Task: estimate the r2SCAN meta-GGA result for VRh₃ (Pm3̄m) (-1.2% uniaxial strain along [001]).
Answer: ρ 11.16 g/cm³, mean nearest-neighbour distance 2.658 Å, distance from vanadium to the closest atom in its first coordination shell 2.658 Å, maximum distance from V to its first-shell neighbors 2.679 Å and average strain perpendicular to the loading direction 0.380 %

Q: What does r2SCAN meta-GGA give for Rb₂LiAlF₆ (Fm3̄m)?
A: The ρ is 4.024 g/cm³, the mean nearest-neighbour distance is 2.076 Å, the unit cell dimension a is 8.074 Å and the ⟨d⟩ from the Al site to its 6 NNs is 1.833 Å.

Task: estimate the r2SCAN meta-GGA result for Pt2Ag (I4/mmm).
Answer: ρ 17.37 g/cm³, mean nearest-neighbour distance 2.759 Å, unit cell dimension a 2.759 Å, unit-cell parameter c 12.51 Å and ⟨d⟩ from the Ag site to its 12 NNs 2.846 Å

Task: estimate the r2SCAN meta-GGA result for Nb3In (Pm-3n) (+1% biaxial strain in the (110) plane).
Answer: ρ 8.720 g/cm³, mean nearest-neighbour distance 2.716 Å, distance from niobium to the closest atom in its first coordination shell 2.616 Å, maximum distance from Nb to its first-shell neighbors 3.311 Å and out-of-plane strain ε_⊥ for the (110) orientation -1.821 %

Task: estimate the r2SCAN meta-GGA result for Zn4Al3GaP4O4 (P1).
Answer: ρ 4.004 g/cm³, mean nearest-neighbour distance 2.012 Å, unit cell dimension a 5.853 Å, unit-cell parameter b 6.089 Å, unit-cell parameter c 6.983 Å and average Ga nearest-neighbor distance 1.943 Å

Task: estimate the r2SCAN meta-GGA result for Pt₄AuCuSn₂ (Amm2).
Answer: ρ 16.13 g/cm³, mean nearest-neighbour distance 2.751 Å, unit cell dimension a 4.724 Å, unit-cell parameter b 5.699 Å, unit-cell parameter c 9.775 Å and ⟨d⟩ from the Pt site to its 12 NNs 2.865 Å

Task: estimate the r2SCAN meta-GGA result for PdIrGeSi (P4mm).
Answer: ρ 11.10 g/cm³, mean nearest-neighbour distance 2.583 Å, unit cell dimension a 2.891 Å, unit-cell parameter c 7.150 Å and ⟨d⟩ from the Pd site to its 13 NNs 2.825 Å

As measured, SnPd2Cu (cabriite, Pmmm) has a density of 11.1 g/cm³.
Q: What does r2SCAN meta-GGA give for SnPd2Cu (Fm-3m)?
A: The ρ is 10.66 g/cm³, the mean nearest-neighbour distance is 2.714 Å, the unit cell dimension a is 6.267 Å and the ⟨d⟩ from the Sn site to its 8 NNs is 2.714 Å.

Q: What does r2SCAN meta-GGA give for Bi₄AsPSe₃S (Cm)?
A: The ρ is 7.238 g/cm³, the mean nearest-neighbour distance is 2.606 Å, the unit cell dimension a is 11.08 Å, the unit-cell parameter b is 4.112 Å, the unit-cell parameter c is 13.21 Å and the lattice parameter β (conventional cell) is 112.6 °.

Q: What does r2SCAN meta-GGA give for TiV2Cu (F-43m)?
A: The ρ is 6.532 g/cm³, the mean nearest-neighbour distance is 2.602 Å, the unit cell dimension a is 6.008 Å and the ⟨d⟩ from the Cu site to its 8 NNs is 2.602 Å.

Task: estimate the r2SCAN meta-GGA result for NaLuAs₂O₆ (R3).
Answer: ρ 5.488 g/cm³, mean nearest-neighbour distance 1.863 Å, unit cell dimension a 5.333 Å, unit-cell parameter c 16.36 Å and ⟨d⟩ from the As site to its 6 NNs 2.208 Å

Task: estimate the DFT (PBEsol) result for Sn₃Si₇ (R3m).
Answer: ρ 3.823 g/cm³, mean nearest-neighbour distance 2.414 Å, unit cell dimension a 4.077 Å, unit-cell parameter c 50.03 Å and ⟨d⟩ from the Sn site to its 4 NNs 2.589 Å

Task: estimate the HSE06+D3 result for Sc4SeS3Cl4 (Fmm2).
Answer: ρ 2.852 g/cm³, mean nearest-neighbour distance 2.529 Å, unit cell dimension a 7.389 Å, unit-cell parameter b 10.31 Å, unit-cell parameter c 15.18 Å and average distance from S to its 4 nearest neighbors 2.577 Å

Task: estimate the r2SCAN meta-GGA result for inverse spinel Cd2SnO4 (Imma).
Answer: ρ 6.904 g/cm³, mean nearest-neighbour distance 2.113 Å, unit cell dimension a 6.411 Å, unit-cell parameter b 6.457 Å, unit-cell parameter c 9.470 Å and average distance from the Cd site to its first coordination shell 2.261 Å

Measurements on AlTi (γ, L1_0, P4/mmm) find a density of 3.837 g/cm³.
Task: estimate the r2SCAN meta-GGA result for AlTi (Cmme).
Answer: ρ 3.802 g/cm³, mean nearest-neighbour distance 2.831 Å, unit cell dimension a 4.002 Å, unit-cell parameter b 4.005 Å, unit-cell parameter c 8.157 Å and ⟨d⟩ from the Al site to its 12 NNs 2.835 Å

Q: What does r2SCAN meta-GGA give for calcium hexafluorotitanate (CaTiF₆) (Fm3̄m) (+2% uniaxial strain along [110])?
A: The ρ is 2.389 g/cm³, the mean nearest-neighbour distance is 1.918 Å, the distance from fluorine to the closest atom in its first coordination shell is 1.870 Å, the maximum distance from F to its first-shell neighbors is 1.871 Å and the average strain perpendicular to the loading direction is -0.825 %.

Q: What does r2SCAN meta-GGA give for Ga3AlAsN3 (Pm)?
A: The ρ is 5.347 g/cm³, the mean nearest-neighbour distance is 2.008 Å, the unit cell dimension a is 5.859 Å, the unit-cell parameter b is 3.349 Å, the unit-cell parameter c is 5.899 Å and the lattice parameter β (conventional cell) is 108.7 °.

Task: estimate the DFT (PBEsol) result for CaTl₂I₄ (C2/m) (at 1 GPa).
Answer: ρ 6.152 g/cm³, mean nearest-neighbour distance 3.162 Å, distance from thallium to the closest atom in its first coordination shell 3.432 Å, maximum distance from Tl to its first-shell neighbors 3.465 Å and dilatation ΔV/V -8.690 %

Task: estimate the r2SCAN meta-GGA result for AgCu3 (Pmmm).
Answer: ρ 9.561 g/cm³, mean nearest-neighbour distance 2.537 Å, unit cell dimension a 2.720 Å, unit-cell parameter b 3.468 Å, unit-cell parameter c 5.495 Å and ⟨d⟩ from the Ag site to its 12 NNs 2.693 Å

Q: What does r2SCAN meta-GGA give for Al₃As₂Sb (Cmc2₁)?
A: The ρ is 3.911 g/cm³, the mean nearest-neighbour distance is 2.492 Å, the unit cell dimension a is 4.122 Å, the unit-cell parameter b is 21.43 Å, the unit-cell parameter c is 6.779 Å and the ⟨d⟩ from the Al site to its 4 NNs is 2.533 Å.

Q: What does r2SCAN+D3(BJ) give for ZrTiSe₆ (Pm)?
A: The ρ is 5.578 g/cm³, the mean nearest-neighbour distance is 2.497 Å, the unit cell dimension a is 5.374 Å, the unit-cell parameter b is 3.656 Å, the unit-cell parameter c is 9.368 Å and the lattice parameter β (conventional cell) is 97.54 °.

Q: What does DFT (PBEsol) give for HfTaN₂ (P6₃/mmc)?
A: The ρ is 14.78 g/cm³, the mean nearest-neighbour distance is 2.208 Å, the unit cell dimension a is 3.041 Å, the unit-cell parameter c is 10.87 Å and the ⟨d⟩ from the Ta site to its 6 NNs is 2.196 Å.

Task: estimate the r2SCAN meta-GGA result for Cs2NaInBr3Cl3 (Fmm2).
Answer: ρ 3.861 g/cm³, mean nearest-neighbour distance 2.850 Å, unit cell dimension a 10.60 Å, unit-cell parameter b 11.15 Å, unit-cell parameter c 10.91 Å and average distance from Cl to its 2 nearest neighbors 2.650 Å

Q: What does r2SCAN meta-GGA give for YAgO₂ (P6₃/mmc)?
A: The ρ is 5.759 g/cm³, the mean nearest-neighbour distance is 2.113 Å, the unit cell dimension a is 3.504 Å, the unit-cell parameter c is 12.41 Å and the ⟨d⟩ from the Ag site to its 2 NNs is 2.059 Å.